First-principles data

compound  system  method  remark  reaction energy (from the separated reactants to the product, at the best site found) [eV]
amorphous Si3N4 with 4.3 NH2 and 4.3 NH per nm²  etch step (*N)3Si(NH2) + HCl(g) → (*N)2SiCl(NH2) + *NH (HCl breaking the Si-N back bond), at a site where one Si atom starts bonded to N at 1.73, N at 1.73, N at 1.79, N at 1.79 Å, 1.16 nm² cell  HSE06-D3(BJ)//r²SCAN+rVV10  not checked against measurements; one patch of a glass that a learned potential made; one site of one small amorphous model; the surface is metastable, as it has a lower form  -1.45